Computed values

Ti4Rh5Ga in P4/mmm, no. 123 by r2SCAN => mean Ti Bader volume 9.4 Å3, mean Rh Bader volume 19.1 Å3, mean Ga Bader volume 12.1 Å3